Relaxed structures from a DFT study of the reaction O-H* + TiF4 → O-TiF3* + HF (first ligand exchange) on hydroxylated α-Al2O3(0001), with 15.3 bridging OH per nm²

They can include metastable forms, forms that only their symmetry keeps from distorting, and reference structures, such as a clean host or a free molecule. Many lattices were held, and may come from another functional. Learned potentials proposed many of the starting structures, and made any amorphous part.

A slab (49 Al, 4 F, 21 H, 84 O and 1 Ti atoms), relaxed in r2SCAN+rVV10 with the first 35 atoms held:
159
Lattice="12.5758 0 0 -6.2879 10.891 0 0 0 22.5" pbc="T T F"
Al 0.001 0 6
Al 8.085 1.556 6
Al 3.594 3.112 6
Al -0.897 4.668 6
Al 7.187 6.224 6
Al 2.696 7.78 6
Al -1.796 9.335 6
O 11.002 0.59 6.137
O 1.299 1.069 6.137
O 3.871 1.453 6.137
O 6.511 2.146 6.137
O 9.383 2.625 6.137
O -0.621 3.009 6.137
O 2.019 3.702 6.137
O 4.892 4.181 6.137
O 7.464 4.565 6.137
O -2.472 5.258 6.137
O 0.401 5.737 6.137
O 2.972 6.121 6.137
O 5.612 6.814 6.137
O -4.091 7.293 6.137
O -1.519 7.677 6.137
O 1.121 8.369 6.137
O 3.994 8.848 6.137
O 6.565 9.233 6.137
O -3.37 9.925 6.137
O -0.498 10.404 6.137
O 2.074 10.789 6.137
Al 5.391 1.038 7.002
Al 0.899 2.594 7.002
Al 8.984 4.149 7.002
Al 4.492 5.705 7.002
Al 0.001 7.261 7.002
Al -4.491 8.817 7.002
Al 3.594 10.373 7.002
Al 2.696 0.52 7.277
Al 10.779 2.073 7.28
Al 6.288 3.629 7.279
Al 1.801 5.186 7.278
Al -2.695 6.743 7.277
Al 5.389 8.299 7.276
Al 0.899 9.855 7.28
O 4.278 0.066 8.276
O 6.789 0.557 8.278
O 9.599 0.934 8.277
O -0.215 1.624 8.278
O 2.297 2.112 8.273
O 5.11 2.486 8.275
O 7.873 3.178 8.279
O 10.381 3.679 8.286
O 0.619 4.046 8.278
O 3.379 4.732 8.276
O 5.889 5.225 8.271
O 8.706 5.599 8.284
O -1.115 6.288 8.283
O 1.395 6.779 8.28
O 4.206 7.154 8.274
O 6.966 7.848 8.268
O -3.091 8.337 8.276
O -0.286 8.707 8.281
O 2.478 9.402 8.278
O 4.989 9.895 8.274
O -4.776 10.268 8.275
Al 3.599 3.105 9.15
Al -0.888 4.668 9.142
Al 7.177 6.224 9.141
Al 12.572 0 9.15
Al 8.087 1.556 9.154
Al 2.698 7.779 9.152
Al -1.797 9.339 9.152
Al 5.393 1.033 9.611
Al 0.905 2.584 9.606
Al 8.983 4.152 9.615
Al 4.485 5.7 9.607
Al 0.004 7.264 9.606
Al -4.502 8.833 9.595
Al 3.589 10.371 9.61
O -0.63 3.227 10.447
O 2.214 3.583 10.448
O 8.27 7.192 10.423
O 8.364 0.125 10.463
O 11.186 0.477 10.462
O 1.115 0.957 10.46
O 3.874 1.67 10.458
O 6.701 2.032 10.463
O 9.204 2.526 10.469
O 4.711 4.069 10.458
O 7.463 4.79 10.455
O -2.269 5.168 10.512
O 0.203 5.633 10.482
O 2.965 6.342 10.455
O 5.791 6.695 10.457
O -1.516 7.873 10.478
O 1.306 8.259 10.461
O 3.805 8.738 10.458
O 6.559 9.456 10.454
O -3.176 9.808 10.451
O -0.68 10.286 10.464
Al -2.768 6.773 11.315
Al 2.704 0.508 11.386
Al 10.78 2.062 11.394
Al 6.292 3.626 11.39
Al 1.818 5.169 11.384
Al 5.386 8.291 11.383
Al 0.91 9.853 11.399
Al 12.558 0.015 11.718
Al 8.065 1.578 11.726
Al 3.579 3.124 11.719
Al -0.881 4.632 11.7
Al 7.157 6.234 11.712
Al 2.673 7.794 11.72
Al -1.798 9.348 11.731
O 0.658 4.17 12.522
O 8.732 5.794 12.534
O -2.927 8.192 12.529
O 6.939 0.445 12.601
O 9.609 1.113 12.569
O -0.421 1.538 12.613
O 2.451 1.988 12.593
H 0.332 2.156 12.645
O 5.119 2.653 12.562
O 7.663 3.101 12.621
O -2.022 3.574 12.626
O 3.175 4.65 12.606
O 6.047 5.109 12.606
H -0.285 6.731 12.639
O 1.516 6.667 12.569
O 4.213 7.314 12.554
O 6.763 7.762 12.603
H 7.496 8.402 12.616
O -0.26 8.88 12.573
O 2.28 9.316 12.618
O 5.137 9.775 12.594
O -4.765 10.42 12.56
O -2.221 10.862 12.623
H 4.819 0.588 12.662
H 8.414 3.719 12.661
H 3.922 5.271 12.651
H 3.04 9.923 12.651
O -1.109 6.187 12.837
H 2.809 1.729 13.446
H 0.838 4.384 13.446
H 6.421 4.84 13.45
H 8.831 6.095 13.448
H 5.494 9.503 13.444
H 7.289 0.173 13.454
H 9.774 1.338 13.485
H 5.286 2.892 13.474
H -1.679 3.274 13.475
H 1.745 6.4 13.467
H 4.383 7.528 13.472
H -2.916 8.001 13.473
H -0.118 9.095 13.497
H -4.6 10.672 13.47
Ti -1.166 6.135 14.791
F -2.907 6.802 14.81
F 0.561 5.494 14.859
F -1.746 4.641 15.553
F -0.628 7.628 15.582

A slab (49 Al, 3 F, 20 H, 84 O and 1 Ti atoms), relaxed in r2SCAN+rVV10 with the first 35 atoms held:
157
Lattice="12.5758 0 0 -6.2879 10.891 0 0 0 22.5" pbc="T T F"
Al 0.001 0 6
Al 8.085 1.556 6
Al 3.594 3.112 6
Al -0.897 4.668 6
Al 7.187 6.224 6
Al 2.696 7.78 6
Al -1.796 9.335 6
O 11.002 0.59 6.137
O 1.299 1.069 6.137
O 3.871 1.453 6.137
O 6.511 2.146 6.137
O 9.383 2.625 6.137
O -0.621 3.009 6.137
O 2.019 3.702 6.137
O 4.892 4.181 6.137
O 7.464 4.565 6.137
O -2.472 5.258 6.137
O 0.401 5.737 6.137
O 2.972 6.121 6.137
O 5.612 6.814 6.137
O -4.091 7.293 6.137
O -1.519 7.677 6.137
O 1.121 8.369 6.137
O 3.994 8.848 6.137
O 6.565 9.233 6.137
O -3.37 9.925 6.137
O -0.498 10.404 6.137
O 2.074 10.789 6.137
Al 5.391 1.038 7.002
Al 0.899 2.594 7.002
Al 8.984 4.149 7.002
Al 4.492 5.705 7.002
Al 0.001 7.261 7.002
Al -4.491 8.817 7.002
Al 3.594 10.373 7.002
Al 2.695 0.517 7.279
Al 10.778 2.073 7.28
Al 6.291 3.63 7.277
Al 1.797 5.19 7.274
Al -2.694 6.744 7.278
Al 5.391 8.298 7.278
Al 0.899 9.855 7.279
O 4.273 0.071 8.284
O 6.785 0.56 8.279
O 9.599 0.931 8.278
O -0.215 1.622 8.283
O 2.294 2.115 8.28
O 5.106 2.487 8.28
O 7.871 3.175 8.28
O 10.385 3.665 8.279
O 0.614 4.042 8.279
O 3.379 4.731 8.273
O 5.892 5.223 8.274
O 8.704 5.595 8.276
O -1.116 6.292 8.274
O 1.398 6.785 8.273
O 4.213 7.155 8.269
O 6.974 7.844 8.277
O -3.095 8.341 8.275
O -0.286 8.715 8.277
O 2.478 9.404 8.277
O 4.99 9.893 8.276
O -4.777 10.269 8.279
Al 3.597 3.112 9.137
Al -0.902 4.67 9.145
Al 8.087 1.551 9.156
Al 7.196 6.221 9.151
Al 2.701 7.786 9.152
Al -1.801 9.336 9.157
Al 6.285 10.885 9.153
Al 5.386 1.036 9.614
Al 0.892 2.583 9.6
Al 8.984 4.143 9.613
Al 4.51 5.71 9.59
Al -0.01 7.28 9.601
Al -4.495 8.813 9.61
Al 3.588 10.368 9.615
O 0.206 5.632 10.437
O 2.982 6.348 10.415
O 8.357 0.122 10.462
O 11.185 0.474 10.468
O 1.104 0.962 10.472
O 3.851 1.685 10.471
O 6.692 2.034 10.468
O 9.204 2.517 10.473
O -0.599 3.227 10.491
O 2.199 3.606 10.457
O 4.702 4.077 10.461
O 7.464 4.783 10.459
O -2.277 5.134 10.46
O 5.809 6.695 10.451
O 8.306 7.18 10.459
O -1.527 7.906 10.454
O 1.305 8.253 10.463
O 3.801 8.735 10.46
O 6.557 9.446 10.46
O -3.192 9.815 10.466
O -0.691 10.299 10.47
Al 1.806 5.243 11.258
Al 2.68 0.513 11.389
Al 10.789 2.066 11.409
Al 6.296 3.626 11.395
Al -2.685 6.738 11.383
Al 5.383 8.272 11.396
Al 0.9 9.85 11.396
Al 8.066 1.572 11.728
Al 3.584 3.136 11.695
Al -0.899 4.687 11.718
Al 7.176 6.236 11.718
Al 2.661 7.784 11.745
Al -1.823 9.365 11.732
Al 6.242 10.858 11.72
O 4.222 7.298 12.517
O 4.037 0.01 12.617
O 6.93 0.444 12.599
O 9.606 1.106 12.571
O 2.354 2.091 12.59
O 5.091 2.661 12.571
O 7.655 3.095 12.625
O -1.986 3.55 12.621
O 0.703 4.338 12.64
O 3.201 4.691 12.596
O 6.028 5.113 12.586
H 3.965 5.307 12.581
O 8.718 5.754 12.554
O -1.309 6.208 12.589
O 1.598 6.592 12.599
O 6.77 7.752 12.615
O -2.942 8.22 12.605
H 7.527 8.362 12.644
O -0.28 8.872 12.559
O 2.256 9.307 12.626
O 5.114 9.742 12.593
O -4.772 10.452 12.559
H 4.79 0.625 12.663
O -0.448 1.465 12.662
H 0.407 1.904 12.743
H 1.068 3.439 12.735
H 8.396 3.726 12.656
H -0.58 6.848 12.655
H 3.024 9.904 12.667
H -2.573 7.944 13.45
H 7.274 0.168 13.453
H 9.774 1.325 13.488
H 2.614 1.947 13.508
H 5.242 2.897 13.488
H -1.64 3.318 13.488
H 6.345 4.872 13.461
H 8.897 5.976 13.469
H 4.32 7.322 13.473
H -0.071 9.011 13.484
H 5.421 9.458 13.458
H -4.571 10.593 13.484
Ti 1.79 5.511 14.108
F 1.983 3.844 14.847
F 3.188 6.335 14.885
F 0.418 6.102 15.07

A slab (49 Al, 3 F, 20 H, 84 O and 1 Ti atoms), relaxed in r2SCAN+rVV10 with the first 35 atoms held:
157
Lattice="12.5758 0 0 -6.2879 10.891 0 0 0 22.5" pbc="T T F"
Al 0.001 0 6
Al 8.085 1.556 6
Al 3.594 3.112 6
Al -0.897 4.668 6
Al 7.187 6.224 6
Al 2.696 7.78 6
Al -1.796 9.335 6
O 11.002 0.59 6.137
O 1.299 1.069 6.137
O 3.871 1.453 6.137
O 6.511 2.146 6.137
O 9.383 2.625 6.137
O -0.621 3.009 6.137
O 2.019 3.702 6.137
O 4.892 4.181 6.137
O 7.464 4.565 6.137
O -2.472 5.258 6.137
O 0.401 5.737 6.137
O 2.972 6.121 6.137
O 5.612 6.814 6.137
O -4.091 7.293 6.137
O -1.519 7.677 6.137
O 1.121 8.369 6.137
O 3.994 8.848 6.137
O 6.565 9.233 6.137
O -3.37 9.925 6.137
O -0.498 10.404 6.137
O 2.074 10.789 6.137
Al 5.391 1.038 7.002
Al 0.899 2.594 7.002
Al 8.984 4.149 7.002
Al 4.492 5.705 7.002
Al 0.001 7.261 7.002
Al -4.491 8.817 7.002
Al 3.594 10.373 7.002
Al 2.696 0.519 7.278
Al 10.78 2.075 7.28
Al 6.289 3.63 7.277
Al 1.796 5.186 7.278
Al -2.693 6.742 7.279
Al 5.39 8.3 7.278
Al 0.898 9.854 7.278
O 4.276 0.065 8.275
O 6.789 0.557 8.272
O 9.6 0.932 8.277
O -0.216 1.624 8.279
O 2.295 2.117 8.274
O 5.108 2.487 8.272
O 7.868 3.18 8.282
O 10.38 3.671 8.277
O 0.616 4.043 8.277
O 3.378 4.736 8.279
O 5.89 5.23 8.278
O 8.697 5.596 8.28
O -1.115 6.289 8.277
O 1.398 6.78 8.274
O 4.209 7.157 8.281
O 6.966 7.845 8.282
O -3.095 8.338 8.275
O -0.284 8.71 8.273
O 2.485 9.402 8.28
O 4.991 9.894 8.28
O -4.773 10.268 8.274
Al 0.005 0.005 9.149
Al 8.087 1.551 9.148
Al 3.595 3.107 9.144
Al 7.188 6.223 9.146
Al 2.691 7.778 9.144
Al -0.896 4.667 9.154
Al -1.794 9.332 9.15
Al 5.383 1.032 9.603
Al 0.899 2.6 9.612
Al 8.981 4.149 9.61
Al 4.48 5.704 9.606
Al -0.005 7.26 9.608
Al -4.486 8.821 9.603
Al 3.593 10.374 9.611
O 3.863 1.679 10.445
O 6.7 2.024 10.448
O 4.715 4.075 10.446
O 1.307 8.269 10.443
O 6.568 9.465 10.448
O 8.362 0.12 10.459
O 11.187 0.477 10.469
O 1.112 0.969 10.463
O 9.196 2.519 10.464
O -0.621 3.234 10.465
O 2.211 3.601 10.464
O 7.446 4.792 10.477
O -2.292 5.144 10.466
O 0.213 5.626 10.455
O 2.972 6.355 10.464
O 5.778 6.692 10.488
O 8.295 7.181 10.452
O -1.524 7.901 10.456
O 3.816 8.738 10.481
O -3.186 9.815 10.461
O -0.686 10.297 10.457
Al 2.698 0.525 11.39
Al 10.783 2.077 11.393
Al 6.281 3.599 11.353
Al 1.802 5.191 11.399
Al -2.691 6.74 11.389
Al 5.414 8.312 11.352
Al 0.895 9.856 11.385
Al 12.553 0.026 11.722
Al 8.066 1.575 11.719
Al 3.578 3.139 11.705
Al -0.911 4.689 11.725
Al 7.171 6.252 11.711
Al 2.649 7.794 11.703
Al -1.822 9.358 11.719
O 5.126 2.657 12.523
O 6.936 0.448 12.593
H 4.816 0.608 12.644
O 9.604 1.101 12.564
O -0.429 1.54 12.627
O 2.456 2.015 12.6
O 7.658 3.12 12.6
O -2.048 3.56 12.6
H 8.432 3.712 12.614
O 0.634 4.222 12.578
O 3.247 4.701 12.58
O 8.692 5.771 12.571
O -1.325 6.212 12.615
O 1.509 6.677 12.551
H -0.568 6.825 12.633
O 6.76 7.777 12.574
O -2.952 8.223 12.594
H 7.513 8.391 12.627
O -0.279 8.887 12.556
O 2.273 9.314 12.613
O 5.151 9.753 12.612
H 3.009 9.95 12.642
O -4.77 10.442 12.561
O -2.223 10.88 12.614
H 0.325 2.156 12.665
O 6.04 5.127 12.703
O 4.171 7.313 12.684
H 6.598 4.738 13.397
H 4.298 7.904 13.44
H -2.589 7.956 13.443
H 5.59 9.479 13.426
H 7.277 0.189 13.453
H 9.779 1.322 13.48
H 2.826 1.76 13.451
H 5.244 2.874 13.456
H -1.69 3.295 13.452
H 0.801 4.481 13.487
H 8.841 6.034 13.481
H 1.742 6.51 13.477
H -0.105 9.104 13.472
H -4.595 10.676 13.474
Ti 4.251 5.515 13.893
F 4.751 4.026 14.804
F 2.759 6.02 14.823
F 5.309 6.653 14.873

A slab (49 Al, 3 F, 20 H, 84 O and 1 Ti atoms), relaxed in r2SCAN+rVV10 with the first 35 atoms held:
157
Lattice="12.5758 0 0 -6.2879 10.891 0 0 0 22.5" pbc="T T F"
Al 0.001 0 6
Al 8.085 1.556 6
Al 3.594 3.112 6
Al -0.897 4.668 6
Al 7.187 6.224 6
Al 2.696 7.78 6
Al -1.796 9.335 6
O 11.002 0.59 6.137
O 1.299 1.069 6.137
O 3.871 1.453 6.137
O 6.511 2.146 6.137
O 9.383 2.625 6.137
O -0.621 3.009 6.137
O 2.019 3.702 6.137
O 4.892 4.181 6.137
O 7.464 4.565 6.137
O -2.472 5.258 6.137
O 0.401 5.737 6.137
O 2.972 6.121 6.137
O 5.612 6.814 6.137
O -4.091 7.293 6.137
O -1.519 7.677 6.137
O 1.121 8.369 6.137
O 3.994 8.848 6.137
O 6.565 9.233 6.137
O -3.37 9.925 6.137
O -0.498 10.404 6.137
O 2.074 10.789 6.137
Al 5.391 1.038 7.002
Al 0.899 2.594 7.002
Al 8.984 4.149 7.002
Al 4.492 5.705 7.002
Al 0.001 7.261 7.002
Al -4.491 8.817 7.002
Al 3.594 10.373 7.002
Al 2.694 0.521 7.278
Al 10.782 2.075 7.281
Al 6.289 3.629 7.276
Al 1.796 5.186 7.279
Al -2.693 6.742 7.278
Al 5.39 8.3 7.278
Al 0.899 9.854 7.278
O 4.276 0.066 8.274
O 6.79 0.556 8.271
O 9.602 0.931 8.277
O -0.216 1.625 8.279
O 2.295 2.118 8.273
O 5.109 2.488 8.272
O 7.87 3.179 8.282
O 10.38 3.672 8.277
O 0.615 4.045 8.276
O 3.379 4.736 8.278
O 5.89 5.229 8.276
O 8.697 5.597 8.28
O -1.117 6.291 8.28
O 1.397 6.781 8.274
O 4.209 7.156 8.281
O 6.967 7.844 8.281
O -3.096 8.337 8.277
O -0.286 8.709 8.274
O 2.486 9.401 8.28
O 4.994 9.893 8.281
O -4.774 10.267 8.276
Al 8.09 1.548 9.148
Al 3.594 3.107 9.146
Al 7.185 6.222 9.14
Al 2.691 7.777 9.144
Al -1.796 9.336 9.146
Al 0.005 0.008 9.158
Al -0.895 4.667 9.155
Al 5.385 1.035 9.6
Al 0.899 2.602 9.615
Al 8.983 4.144 9.608
Al 4.477 5.701 9.605
Al -0.006 7.262 9.609
Al -4.486 8.825 9.601
Al 3.6 10.372 9.612
O 3.867 1.687 10.439
O 6.705 2.019 10.447
O 4.718 4.075 10.448
O 1.306 8.27 10.443
O -0.679 10.296 10.448
O 8.367 0.118 10.458
O 11.195 0.467 10.471
O 1.111 0.968 10.461
O 9.202 2.515 10.464
O -0.621 3.241 10.463
O 2.212 3.609 10.461
O 7.445 4.783 10.473
O -2.296 5.147 10.465
O 0.207 5.632 10.459
O 2.97 6.356 10.463
O 5.776 6.685 10.485
O 8.289 7.181 10.456
O -1.531 7.907 10.465
O 3.819 8.736 10.484
O 6.572 9.452 10.454
O -3.188 9.821 10.465
Al 2.699 0.556 11.398
Al 10.796 2.071 11.392
Al 6.281 3.585 11.353
Al 1.798 5.194 11.402
Al -2.701 6.743 11.376
Al 5.416 8.305 11.355
Al 0.901 9.855 11.384
Al 0.004 0.01 11.739
Al 8.076 1.57 11.718
Al 3.583 3.149 11.714
Al -0.919 4.699 11.729
Al 7.156 6.215 11.702
Al 2.653 7.794 11.703
Al -1.809 9.378 11.704
O 5.13 2.65 12.522
O 4.083 0.005 12.593
O 6.942 0.445 12.59
H 4.826 0.632 12.639
O 9.613 1.094 12.563
O -0.425 1.538 12.612
O 2.443 2.047 12.573
O 7.665 3.113 12.598
O -2.048 3.561 12.603
H 8.446 3.696 12.609
O 0.625 4.24 12.581
O 3.247 4.711 12.581
O 8.693 5.783 12.56
O -1.347 6.237 12.611
O 1.508 6.684 12.552
H -0.585 6.845 12.631
O 6.75 7.73 12.587
H 7.577 8.227 12.609
O -2.998 8.28 12.608
O -0.286 8.885 12.558
O 2.275 9.314 12.613
O 5.177 9.739 12.621
H 3.007 9.955 12.641
O -4.743 10.567 12.621
H 0.342 2.135 12.668
O 6.037 5.104 12.703
O 4.177 7.313 12.683
H -4.309 9.778 12.956
H 2.669 1.715 13.446
H -1.68 3.288 13.448
H 6.591 4.712 13.398
H 4.304 7.906 13.438
H -2.626 7.993 13.449
H 5.608 9.494 13.448
H 7.278 0.19 13.454
H 9.796 1.306 13.479
H 5.238 2.857 13.458
H 0.8 4.48 13.494
H 8.855 5.985 13.483
H 1.739 6.515 13.478
H -0.117 9.121 13.471
Ti 4.249 5.514 13.9
F 4.748 4.023 14.806
F 2.76 6.026 14.826
F 5.316 6.648 14.871

A slab (49 Al, 3 F, 20 H, 84 O and 1 Ti atoms), relaxed in r2SCAN+rVV10 with the first 35 atoms held:
157
Lattice="12.5758 0 0 -6.2879 10.891 0 0 0 22.5" pbc="T T F"
Al 0.001 0 6
Al 8.085 1.556 6
Al 3.594 3.112 6
Al -0.897 4.668 6
Al 7.187 6.224 6
Al 2.696 7.78 6
Al -1.796 9.335 6
O 11.002 0.59 6.137
O 1.299 1.069 6.137
O 3.871 1.453 6.137
O 6.511 2.146 6.137
O 9.383 2.625 6.137
O -0.621 3.009 6.137
O 2.019 3.702 6.137
O 4.892 4.181 6.137
O 7.464 4.565 6.137
O -2.472 5.258 6.137
O 0.401 5.737 6.137
O 2.972 6.121 6.137
O 5.612 6.814 6.137
O -4.091 7.293 6.137
O -1.519 7.677 6.137
O 1.121 8.369 6.137
O 3.994 8.848 6.137
O 6.565 9.233 6.137
O -3.37 9.925 6.137
O -0.498 10.404 6.137
O 2.074 10.788 6.137
Al 5.39 1.038 7.002
Al 0.899 2.594 7.002
Al 8.984 4.149 7.002
Al 4.492 5.705 7.002
Al 0.001 7.261 7.002
Al -4.49 8.817 7.002
Al 3.594 10.373 7.002
Al 2.694 0.517 7.28
Al 10.778 2.073 7.28
Al 6.291 3.63 7.278
Al 1.797 5.19 7.275
Al -2.694 6.744 7.279
Al 5.391 8.298 7.279
Al 0.899 9.855 7.28
O 4.273 0.071 8.285
O 6.785 0.56 8.279
O 9.598 0.931 8.279
O -0.215 1.622 8.284
O 2.294 2.115 8.28
O 5.106 2.487 8.28
O 7.871 3.175 8.281
O 10.385 3.665 8.279
O 0.614 4.042 8.279
O 3.379 4.732 8.273
O 5.892 5.224 8.275
O 8.704 5.596 8.277
O -1.116 6.292 8.274
O 1.398 6.785 8.274
O 4.213 7.155 8.27
O 6.974 7.844 8.277
O -3.094 8.341 8.275
O -0.286 8.715 8.277
O 2.478 9.404 8.277
O 4.99 9.894 8.276
O -4.777 10.269 8.279
Al 3.596 3.112 9.137
Al -0.903 4.67 9.145
Al 8.087 1.551 9.157
Al 7.196 6.221 9.151
Al 2.701 7.787 9.152
Al -1.801 9.336 9.157
Al 6.285 10.885 9.153
Al 5.386 1.036 9.615
Al 0.892 2.583 9.601
Al 8.984 4.143 9.614
Al 4.51 5.71 9.591
Al -0.01 7.28 9.601
Al -4.495 8.813 9.61
Al 3.588 10.368 9.616
O 0.206 5.632 10.437
O 2.982 6.349 10.416
O 8.357 0.121 10.463
O 11.185 0.474 10.468
O 1.104 0.962 10.473
O 3.851 1.685 10.472
O 6.691 2.034 10.469
O 9.204 2.517 10.473
O -0.599 3.227 10.492
O 2.199 3.606 10.457
O 4.702 4.077 10.462
O 7.464 4.783 10.46
O -2.277 5.134 10.46
O 5.809 6.695 10.451
O 8.306 7.18 10.459
O -1.527 7.906 10.454
O 1.305 8.253 10.463
O 3.801 8.735 10.461
O 6.557 9.446 10.46
O -3.192 9.814 10.466
O -0.691 10.299 10.47
Al 1.805 5.243 11.258
Al 2.68 0.513 11.39
Al 10.789 2.065 11.41
Al 6.296 3.626 11.396
Al -2.684 6.738 11.383
Al 5.382 8.272 11.397
Al 0.9 9.85 11.396
Al 8.065 1.572 11.729
Al 3.585 3.136 11.695
Al -0.899 4.686 11.718
Al 7.176 6.237 11.718
Al 2.661 7.784 11.746
Al -1.823 9.365 11.732
Al 6.243 10.858 11.721
O 4.222 7.298 12.518
O 4.037 0.01 12.617
O 6.929 0.444 12.599
O 9.606 1.105 12.57
O 2.354 2.092 12.59
O 5.092 2.661 12.572
O 7.655 3.095 12.625
O -1.986 3.55 12.621
O 0.704 4.336 12.639
O 3.202 4.691 12.595
O 6.028 5.113 12.586
H 3.965 5.309 12.579
O 8.718 5.754 12.554
O -1.309 6.207 12.589
O 1.598 6.592 12.601
O 6.77 7.752 12.616
O -2.942 8.22 12.606
H 7.527 8.362 12.644
O -0.279 8.872 12.558
O 2.256 9.308 12.626
O 5.114 9.742 12.593
O -4.771 10.452 12.559
H 4.79 0.625 12.663
O -0.449 1.464 12.664
H 0.403 1.905 12.749
H 1.071 3.437 12.729
H 8.396 3.725 12.657
H -0.58 6.847 12.656
H 3.024 9.905 12.667
H 7.272 0.169 13.454
H 9.775 1.322 13.488
H 2.61 1.953 13.51
H 5.241 2.897 13.489
H -1.643 3.318 13.489
H 6.342 4.873 13.462
H 8.898 5.976 13.469
H 4.321 7.324 13.473
H -2.573 7.944 13.45
H -0.07 9.01 13.484
H 5.421 9.458 13.458
H -4.57 10.594 13.485
Ti 1.792 5.507 14.107
F 1.989 3.838 14.842
F 3.187 6.331 14.888
F 0.417 6.09 15.071
